Computed values

InGaZnO4 (amorphous, low density, 4.75 g/cm³), Zn atom (bonded to 4 O at 1.89 to 2.09 Å), melt-quench model no. 1, without defects / r2SCAN (remark: such values missed their lab check; a learned potential made the glass) / nuclear quadrupole coupling constant C_Q of ⁶⁷Zn: 26.1 MHz / quadrupolar asymmetry parameter η_Q: 0.58